Calculated properties

Task: estimate the DFT-r2SCAN result for a Ge dangling bond (backed by three Si) near the interface of SiO2 on relaxed Si0.75Ge0.25(001) (0.5 Å into the Si0.75Ge0.25 from interface 2, total charge 0, reaction: Ge• + HF → Ge-F + H) (remark: one path at one site in one model; the released atom ends up bonded, not free; the products have a lower arrangement; only H's modes are counted, with one too many at the saddle; not checked against measurements).
Answer: ΔE_ZPE‡ (forward, H) -0.127 eV, zero-point energy contribution to the forward reaction barrier for deuterium -0.090 eV, zero-point energy correction to the reverse barrier for hydrogen -0.036 eV, zero-point energy correction to the reverse barrier for deuterium -0.025 eV, ZPE correction to the reaction energy (H) -0.091 eV and ZPE correction to ΔE_rxn with D in place of H -0.064 eV